Simulation summary

When a missing B atom (VB) in h-BN (at the measured lattice, charge -1, spin 1, about D3h symmetry, nucleus: B with 3 N at 1.44 to 1.45 Å, 2.81 Å from the atom with the most spin, mean of 3 alike) is calculated with r²SCAN on HSE06 geometries, the C<sub>Q</sub>(¹¹B) is 3.69 MHz and the atomic spin population (Voronoi partitioning) is -0.003 electrons.